{"formula": "BaCaTa2O6", "sg": "P4/mmm, No. 123", "case": "neutral Ca vacancy (V(Ca)), 40 atoms per supercell, pure elements as reference", "xc": "SevenNet-l3i5 (machine-learned potential)", "ΔE_f [eV]": 0.42}